hexagonal ZrNbAl [P6<sub>3</sub>/mmc, #194] by HSEsol => density of electronic states g(E) within roughly 0.2 eV on either side of the Fermi level 0.318 states/eV per atom, Hill-averaged shear modulus G<sub>H</sub> 78.44 GPa, VRH Young's modulus 199.3 GPa, C<sub>11</sub> 259.7 GPa, C<sub>12</sub> 116.6 GPa, C<sub>13</sub> 56.65 GPa